[RPBE//rev-vdW-DF2] reaction RuO(Cp)* → RuO* + (Cp)* on Ru(10-15) (remark: this method puts whole depositions too far uphill): reaction energy with each species adsorbed separately = -0.34 eV
[r2SCAN+rVV10//rev-vdW-DF2] *N₂H₄ → *NH₂NH + *H on CH₂CHCH₂*-precovered Mo(110), 2.7 CH₂CHCH₂* nm⁻², slab cell with a surface area of 1.12 nm² (remark: not checked against measurements): reaction energy with each species adsorbed separately = -1.61 eV